DFT results

Task: estimate the GGA-PBEsol result for NbWPtCu (Pmm2).
Answer: lowest optical phonon at the zone centre (negative if imaginary) 61.78 cm⁻¹

Task: estimate the EAM (force field) result for Co3Ni4Pd (Pmm2).
Answer: lowest optical phonon at the zone centre (negative if imaginary) 63.29 cm⁻¹